## Li2TaNbO6 (space group R-3), +3% biaxial strain in the (0001) plane, other dimensions held
HSE06@PBE results
theoretical bandgap energy: 4.52 eV

## K3NaCr2O8 (space group P-3m1), at 1.5 GPa
GGA-PBE results
dilatation ΔV/V: -4.551 %

## CdZn₂S₃ (space group P3m1), +1.5% uniaxial deformation along [112̄0]
GGA-PBE results
average strain perpendicular to the loading direction: -0.456 %

## BiSbS3, sheet
GGA-PBE results
remark: doubtful
conduction band minimum below the vacuum level: 5.23 eV

## In5Al3P7As (space group Cm), +3% biaxial strain in the (001) plane
PET-OMAD-S (machine-learned potential) results
volume per atom: 24.3 Å³ per atom

## Sc₂InAlN₄ (space group Pmmm), -1.5% biaxial strain parallel to (001)
GGA-PBE results
conduction-band effective mass: 0.27 m₀

## Li2VSe2 (space group P-4m2), spins alternating (100) planes
HSE06 hybrid DFT results
theoretical bandgap energy: 0.00 eV

## In2Se (space group I4/mmm), on the lattice of Ag2Se
PW91 results
remark: doubtful
density of electronic states g(E) within roughly 0.2 eV on either side of the Fermi level: 0.384 states/eV per atom
average band velocity magnitude at E_F: 6.297 10⁵ m/s

## TaWMo₂Si₈ (space group Pmmm)
GGA-PBEsol results
density of electronic states g(E) within roughly 0.4 eV on either side of the Fermi level: 0.218 states/eV per atom

## SZO (SrZrO₃) (space group P6₃/mmc)
r2SCAN meta-GGA results
directional harmonic mean hole mass ⟨1/m_h*⟩⁻¹: 1.635 m₀

## WMoS₄ (space group R3m), under biaxial strain of +2.4% in the (0001) plane, other dimensions fixed
DFT-LDA results
directional harmonic mean hole mass ⟨1/m_h*⟩⁻¹: 0.571 m₀

## PdFe (space group Pm3̄m), external pressure of 7.5 GPa
MACE-MPA-0 (machine-learned potential) results
volume per atom: 13.7 Å³ per atom

## Fe₄Nb₄Si₇ (space group I4/mmm)
GGA-PBE results
ΔH_f: -0.61 eV atom⁻¹

## Si₃GeSn₂ (space group Cm)
DFT-LDA results
density of electronic states g(E) within roughly 0.2 eV on either side of the Fermi level: 0.067 states/eV per atom

## HfTi2VO8 (space group Cmmm)
GGA-PBE results
theoretical bandgap energy: 0.00 eV

## TaInS₂ (space group P6̄m2)
GGA-PBEsol results
volume per atom: 20.3 Å³ per atom